[rev-vdW-DF2//r2SCAN+rVV10] pristine TiN(100), reaction C2H5* → C2H4 + H* at a full inhibitor layer of iodoethane (bound by EtI → C2H5* + I*; 1.7 per nm²), A = 1.78 nm² per cell (remark: r2SCAN+rVV10 missed its lab check on layers' densities and losses): activation energy Ea = 1.21 eV, heat of reaction at the DFT energy level (ΔE), to adsorbed products = 0.87 eV, ΔE_rxn to the separated products = 1.58 eV, energy cost of desorbing the volatile by-product = 0.71 eV